Simulation summary

Crystal  Case  Functional  Remark  Thermodynamic threshold energy at 0 K [eV]
gas-phase DEA reaction SnFBr3 + e⁻ → SnBr3 + F⁻  -  B2GP-PLYP-D3(BJ)//ωB97X-D3(BJ)  not checked against measurements  1.11
dissociative electron capture by SO yielding S⁻ + O in the gas phase  -  CCSD(T)//ωB97X-D3(BJ)  not checked against measurements  3.21
the gas-phase dissociative ionization e⁻ + AlCl(OSiMe3) → Al(OSiMe3) + Cl⁺ + 2 e⁻  -  CCSD(T)//ωB97X-D3(BJ)  not checked against measurements  15.84
dissociative electron capture by gaseous AlCl(NiPr2) to form the AlCl⁻ anion and neutral NiPr2  -  ωB97M-V//ωB97X-D3(BJ)  not checked against measurements  1.63
ion-pair dissociation of gaseous RhCl into Rh⁺ and Cl⁻ by electron impact  -  ωB97M-V//ωB97X-D3(BJ)  not checked against measurements; an atom's spin-orbit lowering may be too small  7.25
gas-phase dissociative electron attachment e⁻ + InMe2(NH2) → InMe(NH2) + CH3⁻  -  PBE0-D3(BJ)//ωB97X-D3(BJ)  not checked against measurements  2.71
NbO⁺ + NH2⁻ channel in the electron-impact ion-pair dissociation of gas-phase NbO(NH2)  -  PBE0-D3(BJ)//ωB97X-D3(BJ)  not checked against measurements  10.23
gas-phase DEA reaction MnCl3 + e⁻ → MnCl2 + Cl⁻  -  B2GP-PLYP-D3(BJ)//ωB97X-D3(BJ)  not checked against measurements  -2.03
dissociative electron capture by gaseous PHF2 to give PHF⁻ and atomic fluorine  -  r2SCAN-D4//ωB97X-D3(BJ)  not checked against measurements  4.18
gas-phase dissociative electron attachment e⁻ + PtMe(cod) → PtMe⁻ + cod  cod: 1,5-cyclooctadiene  ωB97M-V//ωB97X-D3(BJ)  not checked against measurements  0.82
dissociative electron capture by gaseous Mo(CO)(NH3) to form the Mo(CO)⁻ anion and neutral NH3  -  r2SCAN-D4//ωB97X-D3(BJ)  not checked against measurements; a ground state's spin is unsure  0.39
the gas-phase dissociative ionization e⁻ + Hf(NH2)2(NMe2) → Hf(NH2)(NMe2)⁺ + NH2 + 2 e⁻  -  r2SCAN-D4//ωB97X-D3(BJ)  not checked against measurements  10.27
gas-phase dissociative electron attachment e⁻ + MoO2Cl(NMe2) → MoOCl(NMe2)⁻ + O  -  B2GP-PLYP-D3(BJ)//ωB97X-D3(BJ)  not checked against measurements  5.57
gas-phase electron–MoBr5 collision process yielding the MoBr4⁺ fragment ion, a neutral Br atom and 2 free electrons  -  r2SCAN-D4//ωB97X-D3(BJ)  not checked against measurements  9.65
the gas-phase dissociative ionization e⁻ + Cu(C2H4) → Cu⁺ + C2H4 + 2 e⁻  -  CCSD(T)//ωB97X-D3(BJ)  not checked against measurements  8.01
ion-pair dissociation of gaseous AgO into Ag⁺ and O⁻ by electron impact  -  r2SCAN-D4//ωB97X-D3(BJ)  not checked against measurements  8.49